Formula, System, Functional, Remark, Result
O vacancy next to 2 substitutional Al on 2 Hf sites near the amorphous SiO2/monoclinic HfO2(001) interface, 0.2 Å from interface 1 in m-HfO2, HSE, one site in one model; this method missed its lab check, isotropic O-17 hyperfine coupling of the atom with the most spin (charge state +1) -42.7 MHz
"C substituting for O, with H added, near the a-HfO2/a-InGaZnO4 interface", "in the amorphous InGaZnO4, 3.7 Å away from interface 2", HSE, one site in one model; this method missed its lab check, isotropic O-17 hyperfine coupling of the atom with the most spin (charge state +4) -24.1 MHz
interstitial oxygen close to the interface of a-HfO2 on 1L WS2, "0.1 Å into the monolayer WS2 from interface 1, bonded to 1 S at charge 0, bonded to 1 H + 1 Hf at charge -2", HSE06+D3(BJ), one site in one model; its depth differs with its charge; this method missed its lab check, isotropic O-17 hyperfine coupling of the atom with the most spin (charge state -1) -47.9 MHz
interstitial O atom in the vicinity of the a-HfO2/a-InGa3Zn2O8 interface, "within amorphous HfO2, 0.7 Å off interface 1, attached to 2 O in charge state q = +2, to 2 Hf and 2 Zn in charge state q = -2", HSE, one site in one model; this method missed its lab check, isotropic O-17 hyperfine coupling of the atom with the most spin (charge state -1) -66.4 MHz
interstitial O atom in the vicinity of the a-Al2O3/a-In3GaZn2O8 interface, "in a-In3GaZn2O8, 2.8 Å from interface 1, bonded to 1 In, 1 O and 1 Zn for q = +2, to 1 Al, 2 In and 1 Zn for q = -2", HSE, one site in one model; this method missed its lab check, isotropic O-17 hyperfine coupling of the atom with the most spin (charge state +1) -48.6 MHz
interstitial O atom in the vicinity of the a-ZrO2/a-Al2O3 interface, "in amorphous ZrO2, 2.7 Å away from interface 1, relaxed coordination 1 × Al + 1 × O in charge state +2 and 3 × Al in charge state -2", HSE, one site in one model; the defect moves or rebonds away from this site; its depth differs with its charge; this method missed its lab check, isotropic O-17 hyperfine coupling of the atom with the most spin (charge state +1) -45.5 MHz
interstitial O atom in the vicinity of the a-ZrO2/a-SiO2 interface, "within amorphous ZrO2, 0.6 Å off interface 1, attached to 2 O in charge state q = +2, to 2 Si and 1 Zr in charge state q = -2", HSE, one site in one model; the defect moves or rebonds away from this site; its depth differs with its charge; this method missed its lab check, isotropic O-17 hyperfine coupling of the atom with the most spin (charge state -1) -43.1 MHz
Si vacancy containing 3 extra H near the interface of an amorphous SiO2 film on amorphous InGaZnO4, "in the amorphous SiO2, 1.8 Å away from interface 1", HSE, one site in one model; this method missed its lab check, isotropic O-17 hyperfine coupling of the atom with the most spin (charge state 0) -40.1 MHz
an O vacancy with 2 N in place of 2 O beside it near the interface of amorphous La2O3 on amorphous SiO2, 0.5 Å into the amorphous La2O3 from interface 1, HSE, one site in one model; this method missed its lab check, isotropic O-17 hyperfine coupling of the atom with the most spin (charge state +1) -69.4 MHz